## C<sub>4</sub>Si<sub>3</sub>V (space group Cm, #8)
MACE-MPA-0 (machine-learned potential) results
remark: without LO-TO splitting
highest-frequency Γ mode without LO–TO splitting: 726 1/cm

## Zr2InAl (space group P4/mmm), +1% biaxial strain in the (100) plane
HISS results
remark: without LO-TO splitting
highest-frequency Γ mode without LO–TO splitting: 300 1/cm

## TiWSi (titanium tungsten silicide) (space group P4/nmm, #129)
HSE results
remark: without LO-TO splitting
highest-frequency Γ mode without LO–TO splitting: 410 1/cm

## Zn-Al compound Zn<sub>2</sub>Al (space group Cmmm, #65), keeping the Ag<sub>2</sub>Al lattice
PET-MAD-S 1.6 (machine-learned potential) results
remark: without LO-TO splitting
highest-frequency Γ mode without LO–TO splitting: 217 1/cm

## Ta-W-Ir compound Ta<sub>2</sub>W<sub>2</sub>Ir (space group I4/mmm, #139)
HSE results
remark: without LO-TO splitting
highest-frequency Γ mode without LO–TO splitting: 207 1/cm

## ordered BBr<sub>0.5</sub>I<sub>2.5</sub> (space group Pm, #6), pressure: 6 GPa
rVV10 results
remark: without LO-TO splitting
highest-frequency Γ mode without LO–TO splitting: 727 1/cm

## AsCsHK (space group P3m1, #156)
BEEF-vdW results
remark: without LO-TO splitting
highest-frequency Γ mode without LO–TO splitting: 1883 1/cm

## Ir-Pd-Cd compound Ir<sub>2</sub>PdCd<sub>3</sub> (space group Cmmm, #65)
r²SCAN results
remark: without LO-TO splitting
highest-frequency Γ mode without LO–TO splitting: 193 1/cm

## Mn-V-Al compound Mn<sub>2</sub>VAl<sub>3</sub> (space group P4/mmm, #123)
MACE-MPA-0 (machine-learned potential) results
remark: without LO-TO splitting
highest-frequency Γ mode without LO–TO splitting: 284 1/cm

## Au<sub>2</sub>PRbS<sub>4</sub> (space group I222, #23)
MACE-MPA-0 (machine-learned potential) results
remark: without LO-TO splitting
highest-frequency Γ mode without LO–TO splitting: 471 1/cm

## ordered ZrS<sub>1.5</sub>Te<sub>0.5</sub> (space group P3m1, #156), (0001)-plane biaxial strain: -1%
rVV10 results
remark: without LO-TO splitting
highest-frequency Γ mode without LO–TO splitting: 322 1/cm

## Ge<sub>2</sub>PbSi (space group C2/m, #12), uniaxial [010] strain of +3%
GGA-PBEsol results
remark: without LO-TO splitting
highest-frequency Γ mode without LO–TO splitting: 360 1/cm